crystal	symmetry	system	theory	calculated VBM–CBM gap [eV]
Cu10AlIn	P-62m, hexagonal	-	optB88-vdW	0.0
TlAsP2S6	P21, monoclinic	-	HSE06	3.1
NbWSe2Te2	P3m1, trigonal	(0001)-plane biaxial strain: -0.5%	rev-vdW-DF2	0.0
Y3CuSe6	P-1	+1% uniaxial strain along [001]	optB88-vdW	0.0